Q: What does GGA-PBE give for Cd2BiAsS6 in P-31c?
A: The formation enthalpy is -0.21 eV/atom.

Task: estimate the PET-OMat-S (machine-learned potential) result for Pd2V2GeSi3 in Pm.
Answer: G_H 68.72 GPa, E_VRH 177.5 GPa, Hill-averaged Poisson ratio 0.291, polycrystalline longitudinal elastic wave velocity v_l 5.963 km/s, S-wave velocity of the polycrystalline material 3.236 km/s and Debye characteristic temperature from elastic data 436.7 K

Q: What does vdW-DF give for Rb2AgSbO4 in P21/m (on the lattice of Rb2AgAsO4)?
A: The electron effective mass is 0.40 m_0.

Q: What does PET-OMat-S (machine-learned potential) give for CoV2S2Se2 in Cm?
A: The mean atomic volume is 15.6 A^3/atom.